{"compound": "MgZnSe2", "space_group": "Pmn21", "system": "(100) surface, 6.1 Å film", "method": "LDA", "IP [eV]": 6.1}
{"compound": "monoclinic KSnH (potassium tin hydride)", "space_group": "P21/m, no. 11", "system": "(010) surface plane, 11.4 Å film", "method": "HSE06", "IP [eV]": 3.1}
{"compound": "Ra2PdO3", "space_group": "Immm", "system": "(001) surface, 6.7 Å film", "method": "HSE12s", "remark": "doubtful: this k-mesh is coarse for a metal", "IP [eV]": 3.2}
{"compound": "monoclinic CuZrF6 (copper(II) hexafluorozirconate)", "space_group": "C2/m, no. 12", "system": "(001) surface plane, 8.3 Å film", "method": "HSE06", "remark": "doubtful", "IP [eV]": 10.6}
{"compound": "cubic NaCrF6 (sodium chromium fluoride)", "space_group": "Fm-3m, no. 225", "system": "(001) surface plane, 4.1 Å film", "method": "r2SCAN", "IP [eV]": 8.1}
{"compound": "RhGaSe3", "space_group": "P21/m", "system": "sheet, 2 layers", "method": "r2SCAN+D3(BJ)", "IP [eV]": 5.7}
{"compound": "BaCaZnP2", "space_group": "Cmc21", "system": "(100) surface, 4.2 Å film", "method": "HSE06", "IP [eV]": 2.9}
{"compound": "MoO2Cl2", "system": "N substituting for O (site 2 of 2) in a sheet, 1 in 8", "method": "r2SCAN", "IP [eV]": 8.1}
{"compound": "In2SSe2", "system": "As on the Se site (AsSe) (site 1 of 2) in a sheet, 1 in 8", "method": "HISS", "remark": "doubtful", "IP [eV]": 6.4}
{"compound": "Cs2Zn2STe2", "space_group": "C2/m", "system": "(010) surface, 11.0 Å film", "method": "OFR2", "IP [eV]": 4.3}
{"compound": "orthorhombic LuScO3 (lutetium scandate)", "space_group": "Pnma, no. 62", "system": "(001) surface plane, 10.6 Å film", "method": "r2SCAN", "IP [eV]": 6.0}
{"compound": "monoclinic La4N2O3(010)", "space_group": "C2/m, no. 12", "system": "7.3 Å film", "method": "HSE06", "IP [eV]": 3.6}
{"compound": "monoclinic Cd5SSe2Te2(010)", "space_group": "Cm, no. 8", "system": "4.4 Å film", "method": "PBEsol+D3", "IP [eV]": 5.7}
{"compound": "rhombohedral Zn3Hg2Se2Te3(11-20)", "space_group": "R3m, no. 160", "system": "4.3 Å film", "method": "PBEsol", "IP [eV]": 5.4}
{"compound": "tetragonal CdHgS2 (cadmium mercury sulfide)", "space_group": "I-42d, no. 122", "system": "(110) surface plane, 4.1 Å film", "method": "r2SCAN", "IP [eV]": 6.0}
{"compound": "tetragonal Bi2O2ClBr", "space_group": "P4mm, no. 99", "system": "two-dimensional (2D) nanosheet, 1 layer", "method": "r2SCAN+rVV10", "IP [eV]": 7.6}
{"compound": "orthorhombic Ag2GeSTe2(010)", "space_group": "Cmc21, no. 36", "system": "7.3 Å film", "method": "PBEsol", "IP [eV]": 5.1}
{"compound": "trigonal RaAs2O6(10-11)", "space_group": "P-31m, no. 162", "system": "10.4 Å film", "method": "rMS-RPBEl", "IP [eV]": 6.4}
{"compound": "orthorhombic PdRb2F3Br(110)", "space_group": "Amm2, no. 38", "system": "9.0 Å film", "method": "PBEsol", "remark": "doubtful: the cells may differ in a second way, such as a distortion that only some of them made, so their differences needn't come from the stated change", "IP [eV]": 4.7}
{"compound": "CaTlBr3", "system": "sheet", "method": "r2SCAN", "IP [eV]": 6.8}
{"compound": "trigonal CsKZn2As2 (cesium potassium zinc arsenide)", "space_group": "P-3m1, no. 164", "system": "(11-20) surface plane, 8.4 Å film", "method": "PBEsol", "IP [eV]": 3.6}
{"compound": "wolframite-type iron(II) molybdate(001)", "system": "4.9 Å film", "method": "HISS", "remark": "doubtful: this k-mesh is coarse for a metal", "IP [eV]": 7.6}
{"compound": "rhombohedral MgLa2HfO6 (magnesium lanthanum hafnium oxide)", "space_group": "R-3, no. 148", "system": "(11-20) surface plane, 8.6 Å film", "method": "vdW-DF-C09", "IP [eV]": 5.7}
{"compound": "vacancy-ordered double perovskite K2TiCl6", "space_group": "Fm-3m", "system": "(111) surface, 16.9 Å film", "method": "r2SCAN", "IP [eV]": 7.1}
{"compound": "monoclinic Al3In2P3As2(010)", "space_group": "Cm, no. 8", "system": "4.0 Å film", "method": "PBEsol", "IP [eV]": 5.6}
{"compound": "tetragonal Ge3Si2(001)", "space_group": "I41/amd, no. 141", "system": "20.9 Å film, hydrogen-capped", "method": "HSE06", "IP [eV]": 4.8}
{"compound": "orthorhombic FrGaP (francium gallium phosphide)", "space_group": "Immm, no. 71", "system": "(100) surface plane, 7.7 Å film", "method": "PBEsol", "IP [eV]": 2.7}
{"compound": "monoclinic NaTaBr6 (sodium tantalum bromide)", "space_group": "C2/m, no. 12", "system": "two-dimensional (2D) nanosheet, 1 layer", "method": "rVV10", "IP [eV]": 7.0}
{"compound": "trigonal CsMgTlCl6 (cesium magnesium thallium chloride)", "space_group": "P312, no. 149", "system": "(11-20) surface plane, 6.6 Å film", "method": "HSE06", "IP [eV]": 8.1}
{"compound": "Cs2HOCl", "system": "(010)-oriented slab, about 9 Å thick (on the ordered crystal's own axes), with K for the outermost Cs", "method": "HSE06", "IP [eV]": 5.9}
{"compound": "tetragonal tin monoxide", "system": "two-dimensional (2D) nanosheet, 1 layer", "method": "LDA", "IP [eV]": 5.8, "experiment": "SnO (P4/nmm): ionisation energy = 4.65 eV (film, p-type, measured in air, photoelectron spectroscopy in air)"}
{"compound": "monoclinic CaKBrI2(100)", "space_group": "P21/m, no. 11", "system": "17.5 Å film", "method": "SCAN+rVV10", "IP [eV]": 6.6}